Simulation summary

formula	space group	case	method	substitution energy [eV]
SnTi2O6	#5	antimony substituting for titanium, 1 in 8	SevenNet-0 (machine-learned potential)	5.63